Computed values

Ti₁₀Zn₈GaGe (titanium zinc gallium germanide) in I4/mmm | PBEsol | density of states within about 0.4 eV of the Fermi level: 0.945 states/eV per atom
Ba₂SrIn₃Ge₃H₃ in R3 | HSE12 | calculated smallest direct gap: 1.186 eV | median energy of the optical transitions: 3.324 eV
Cd₂SnPbP₃Bi in P1 | MACE-MPA-0 (machine-learned potential) (remark: without LO-TO splitting) | top optical phonon: 291 cm-1
CaNiSi2 in P63/mmc, +2% uniaxial strain along [0001], other dimensions held | rev-vdW-DF2 | density of states within about 0.2 eV of the Fermi level: 0.312 states/eV per atom
Sr₂VSe₄ (strontium vanadium selenide) in I4/mmm | MGGAC | density of states within about 0.2 eV of the Fermi level: 0.356 states/eV per atom | spin polarisation near the Fermi level: 83.01 % | largest spin moment on one atom: 1.515 μB
Ca₂MgSe₃ (calcium magnesium selenide) in Immm | WC | hole mass (harmonic mean over directions): 0.406 m_e
Hf-Fe-Pd compound HfFe₂Pd₉ in P4/mmm, +2% biaxial strain parallel to (110) | mTASK | density of states within about 0.4 eV of the Fermi level: 0.478 states/eV per atom | spin polarisation near the Fermi level: -21.55 % | largest spin moment on one atom: 3.802 μB
ordered Ta₀.₅Nb₀.₅N in Imm2 | vdW-DF2 | calculated smallest direct gap: 0.654 eV